First-principles data

1. wurtzite AlN [P6₃mc, no. 186], magnesium-calcium pair (Mg_{Al}–Ca_{Al}), charge 0, spin 1, about Cs symmetry, nucleus: Al with 4 N at 1.83 to 1.92 Å, 1.92 Å from the atom with the most spin, mean of 2 alike: HSE06 hybrid DFT (remark: the ground state is unsure; the isotropic part lacks core polarization) principal ²⁷Al hyperfine coupling of smallest magnitude -12.6 MHz, ²⁷Al principal hyperfine constant A_ii (middle in magnitude) -13.7 MHz, principal ²⁷Al hyperfine coupling of largest magnitude -14.0 MHz
2. α-Al₂O₃, silicon-hafnium pair (Si_{Al}–Hf_{Al}), charge +1, spin 1/2, about C3 symmetry, nucleus: Al with 6 O at 1.80 to 2.10 Å, 2.94 Å from the atom with the most spin, mean of 3 alike: HSE06 hybrid DFT (remark: this charge is never the stable one; the isotropic part lacks core polarization) principal ²⁷Al hyperfine coupling of smallest magnitude -1.87 MHz, ²⁷Al principal hyperfine constant A_ii (middle in magnitude) -3.38 MHz, principal ²⁷Al hyperfine coupling of largest magnitude -3.81 MHz